{"formula": "β-Ga2O3 (C2/m) with Se on 4.17% of the Ga sites (1.6×10²¹ cm⁻³)", "case": "periodic array of neutral dopants, site beside 4 O, at the undoped r2SCAN lattice, site symmetry m, no spin-orbit coupling", "xc": "HSE06 on r²SCAN geometries", "remark": "not checked against measurements; another form is close in energy, and other methods may prefer it", "calculated mean position of the lowest impurity band in the majority spin channel within the gap above E_VBM [eV]": 0.81, "calculated low-energy edge of the first majority-channel impurity band in the forbidden gap, referenced to the valence band edge [eV]": 0.47, "calculated top of the lowest majority-spin impurity band in the gap above the valence band edge [eV]": 0.90, "occupancy of the lowest majority-spin impurity band in the band gap [%]": 100, "selenium share of the lowest majority-spin impurity-derived band in the band gap [%]": 16, "percentage of the lowest majority-spin in-gap impurity band on the neighbors of Se [%]": 65}
{"formula": "gas-phase reaction Hf(N(CH3)2)4 + SiH3NHSiH3 → Hf(N(SiH3)2)(N(CH3)2)3 + HN(CH3)2", "case": "second reactant: a molecular model of an imide bridge; surface modeled: silicon nitride", "xc": "ωB97X-D3(BJ)", "ΔS_rxn at 298 K and 1 bar [J/(mol K)]": -12.3}
{"formula": "cubic ordered AlSb0.125As0.875", "sg": "F-43m, #216", "case": "Mn_Al, site 16e of an ordered alloy, neighbours 3×As and 1×Sb, ⟨d⟩ = 2.49 Å", "xc": "HSE", "nearest-neighbour distance dNN of Mn (neighbour: As), charge 0 [Å]": 2.49, "Mn dopant offset from the lattice site at q = 0 [Å]": 0.16, "nearest-neighbour distance dNN of Mn (neighbour: As), charge -1 [Å]": 2.51, "Mn dopant offset from the lattice site at q = -1 [Å]": 0.14}
{"formula": "reaction 5 Ti(CH3CH(CH3)O)4(g) + 3 Si2H6(g) → Ti5Si3(s) + 20 CH3C(CH3)O(g) + 13 H2(g) + 3 SiH4(g)", "xc": "rev-vdW-DF2", "remark": "this method missed its lab check, putting depositions too far uphill", "electronic reaction energy ΔEr [eV]": 28.99, "Gibbs reaction energy at 200 °C, all gases at 1 bar each [eV]": 5.28, "Gibbs reaction energy at 300 °C, all gases at 1 bar each [eV]": 1.10, "Gibbs reaction energy at 400 °C, all gases at 1 bar each [eV]": -3.07}